Simulation summary

| crystal | symmetry | functional | result |
|---|---|---|---|
| MnAl3 | P4_2/mnm | MACE-MPA-0 (machine-learned potential) | elastic constant C44 81.68 GPa; highest zone-centre vibration of the computed cell 334.0 cm⁻¹; Poisson's ratio (Hill average) 0.243; longitudinal speed of sound in a polycrystal 6.947 km/s; transverse speed of sound in a polycrystal 4.050 km/s; elastic Debye temperature 529.2 K |
| Cd3Hg2SeTe4 | R3m | PET-OMAD-S (machine-learned potential) | elastic constant C44 11.05 GPa; Poisson's ratio (Hill average) 0.361; longitudinal speed of sound in a polycrystal 2.976 km/s; transverse speed of sound in a polycrystal 1.388 km/s; elastic Debye temperature 144.8 K |